Crystal & Symmetry & Case & Functional & Remark & Result & expt. \\
\hline
rhombohedral LiNbO3(11-20) surface & R3c & 10.3 Å film & HSE06@PBE & - & theoretical band gap 5.1 eV & bulk LiNbO3 (trigonal, R3c): band gap = 4.0 eV \\
zinc-blende CdSe(110) surface & F-43m & 12.9 Å film & RPBE & doubtful: it includes the strain energy of another functional's geometry & surface energy 0.2 J/m² & - \\